First-principles data

tetragonal Rh₂LaGe₂ (P4/nmm, No. 129) / r²SCAN / absorption of a small sphere in water (400 to 700 nm) 20 μm²/μm³ / absorption of a small sphere in water (700 to 1350 nm) 6.1 μm²/μm³
Sc3Rh4 (R-3) / r²SCAN / elastic constant (C11) 234 GPa / elastic constant (C12) 126 GPa / elastic constant (C13) 113 GPa / elastic constant (C33) 249 GPa / elastic constant (C44) 34.3 GPa / elastic constant (C14) -9.2 GPa
CsLiSO4 (P21/c) / HSE / calculated band gap 7.25 eV
Co2Mn3Sn(PO4)6 (P1) / r2SCAN+U / electrons per atom (filled shells, Sn 5p) 0.9 / band centre from the valence band top (filled shells, Sn 5p) -7.05 eV / electrons per atom (filled shells, P 3p) 1.0 / band centre from the valence band top (filled shells, P 3p) -6.30 eV / electrons per atom (filled shells, O 2p) 5.1 / band centre from the valence band top (filled shells, O 2p) -4.11 eV
NiRh2Cu (P4mm) / r²SCAN / absorption of a small sphere in water (400 to 700 nm) 10 μm²/μm³ / absorption of a small sphere in water (700 to 1350 nm) 2.0 μm²/μm³
tetragonal MnTl₂GeTe₄ (I4̄2m, No. 121) / HSE / calculated band gap 0.76 eV
KFeTiS3 (Cmcm) / r²SCAN / volume 20.5 Å³ per atom
orthorhombic NiLuGe₂ (Cmcm, No. 63) / r²SCAN / nearest neighbours (Ni–Ge) 2.26 Å / nearest neighbours (Lu–Ge) 3.04 Å